When a double S vacancy on adjacent sites, one on each face of the sheet, in unsupported monolayer 1T-PtS2 is calculated with rev-vdW-DF2 (remark: an unsure charge correction; such values missed their lab check), the (2+/+) level relative to the valence band maximum is -0.70 eV, the (2+/+) level's depth below the conduction band minimum is 2.46 eV and the position of the +2/+1 defect transition level relative to E_vac is -7.27 eV.

We ran r²SCAN with semicore states on an O atom (bonded to 1 In, 1 Ga and 1 Zn at 1.83 to 2.07 Å) in amorphous In-Ga-Zn-O (In:Ga:Zn = 1:1:2) (defect-free, melt-quenched sample 3) (remark: such values missed their lab check; a learned potential made the glass) and found that its ¹⁷O quadrupolar coupling constant C_Q is 5.23 MHz.

We ran r²SCAN with semicore states on an O atom (bonded to 2 In and 1 Zn at 1.96 to 2.14 Å) in amorphous In-Zn oxide (In:Zn = 1:1) (defect-free, quenched sample 1) (remark: such values missed their lab check; a learned potential made the glass) and found that its ¹⁷O quadrupolar coupling constant C_Q is 4.33 MHz.

We ran CCSD(T)//ωB97X-D3(BJ) on the gas-phase dissociative ionization e⁻ + SiCl2(C2H4) → SiCl2⁺ + C2H4 + 2 e⁻ (remark: not checked against measurements) and found that its thermochemical threshold at 0 K is 10.55 eV.

We ran PBE0-D3(BJ) on the gas-phase reaction Al(nBu)Cl2 → AlHCl2 + C4H8 (C4H8: 1-butene) and found that its magnitude of the imaginary vibrational frequency at the first-order saddle point is 628 cm-1, its r‡(C···H), breaking is 1.759 Å, its r‡(Al···C), breaking is 2.064 Å and its interatomic distance between aluminum and hydrogen in the transition state, for the bond that forms is 1.651 Å.

When a Ga atom (bonded to 5 O; 2.60 Å from the defect) at an O vacancy (charge +2; the missing O was bonded to 1 In, 1 Ga and 1 Zn; nearest metals Zn at 1.7 Å, Ga at 2.0 Å, In at 2.3 Å, Ga at 2.6 Å and Ga at 2.8 Å) in amorphous In-Ga-Zn-O (In:Ga:Zn = 1:3:2) is calculated with DFT (r2SCAN) (remark: not checked against measurements; a learned potential made the glass; without the cell's charged background, about 0.2 eV higher per unit of positive charge; with the core hole its sign may differ), the ΔE_B(Ga 1s, initial state) with respect to the pristine-film Ga average is 0.09 eV and the initial-state Ga 1s core-level binding energy shift relative to the same atom in the defect-free structure is 0.06 eV.

When a neutral Ga atom on Si's site in clean Si(001)-2×1, calculated in a cell of four dimers (lateral cell area of 1.18 nm²) is calculated with r²SCAN+rVV10, the average distance from the gallium atom in the uppermost atomic layer to the host atoms bonded to it is 2.38 Å, the mean Ga–host bond length d_avg at a site in the second atomic layer is 2.41 Å, the mean length of the Ga atom's bonds to the host (in the third atomic layer (between the dimer rows)) is 2.40 Å, the mean length of the Ga atom's bonds to the host (in the third atomic layer (under a dimer row)) is 2.55 Å, the mean length of the Ga atom's bonds to the host (in the fourth atomic layer (between the dimer rows)) is 2.40 Å and the mean length of the Ga atom's bonds to the host (in the fourth atomic layer (under a dimer row)) is 2.42 Å.

When the post-reaction complex of the ligand exchange TiI4 + Al(CH3)3 → Ti(CH3)I3 + Al(CH3)2I in the gas phase (spin multiplicity 1) is calculated with ωB97X-D3(BJ), the S_rel (298 K, 1 bar, separated reactants as zero) is -157.8 J/(mol K), the I···Al separation in the additional bonding contact between the reactants is 2.63 Å, the Mayer bond order of the additional I–Al bond between the two reactants is 0.61 and the Hirshfeld fragment charge (first reactant) is 0.07 e.